| Compound | Case | Theory | Remark | Weight of the assigned motion in the band [%] |
|---|---|---|---|---|
| β-Si3N4(0001) covered with NH2 (6.0 nm⁻²) and NH (6.0 nm⁻²) | band of the twist of NH2 bonded to Mo and Si (mixed with the wag of NH2 bonded to Mo and Si; one mode per cell) at the reacting site after the step Mo(CO)6 → Mo(CO)5* + CO, simulation cell of 1.5 nm² | r2SCAN+rVV10 | the product may have lower forms | 46 |
| bare α-quartz SiO2(0001), closed by siloxane bridges | band of the skeletal bend at N bonded to two C and Hf (mixed with the skeletal bend at Hf bonded to three N and O; 3 modes per cell) at the reacting site after the step Hf(NEtMe)4 → Hf(NEtMe)3* + NEtMe*, simulation cell of 1.4 nm² | r2SCAN+rVV10 | the product may have lower forms | 43 |
| otherwise H-passivated (110) surface of Si | band of the Si-Si stretch of SiH2 bonded to two Si (mixed with the Si-Si stretch of SiH3 bonded to Si; motion of the slab's own bonds; one mode per cell) at the reacting site before the step Si2H5* → SiH* + SiH4(g) (at two bonded surface atoms (Si-Si2H5 and Si-H)), simulation cell of 1.3 nm² | r2SCAN+rVV10 | less sure, as it couples to atoms that were held | 46 |